Simulation summary

At the harmonic transition-state theory on rev-vdW-DF2 level, COOH dissociation into CO and OH on the Si-terminated (011) surface of PtSi (lattice axes b < a < c) (remark: this method missed its lab check on barriers) shows a log10 of the forward rate constant in s⁻¹ at 200 °C of 6.1, a log10 of the forward rate constant in s⁻¹ at 300 °C of 7.2, a log10 of the forward rate constant in s⁻¹ at 400 °C of 8.0 and a lg(k_rev/s⁻¹) at 300 °C, site-normalised, unit coverages of -0.8.

According to rev-vdW-DF2, the reaction SiOH* → OH* + Si* on Mo/Si-terminated tetragonal MoSi2(110) (remark: the barrier may be too low, as DFT didn't follow the whole path) has a stretched O-Si bond length in the TS geometry (bond breaking) of 2.48 Å, an imaginary frequency of the transition state (magnitude, rigid slab) of 214 1/cm, a transition-state net Bader charge of the adsorbate of -0.27 e and a ZPE correction to the forward barrier of -0.04 eV.